DFT-r2SCAN gives the N_O–N_O pair in corundum (Al2O3) (net charge 0 e) a Bader charge of Al (one atom 1.7 Å from the defect's centre) of 2.48 e, a Bader charge of Al (mean over 2 atoms 2.3 Å from the defect's centre) of 2.50 e, a Bader charge of Al (mean over 2 atoms 2.4 Å from the defect's centre) of 2.49 e, a Bader charge of O (one atom 2.4 Å from the defect's centre) of -1.67 e, a Bader charge of O (mean over 2 atoms 2.5 Å from the defect's centre) of -1.67 e and a Bader charge of O (one atom 2.6 Å from the defect's centre) of -1.68 e.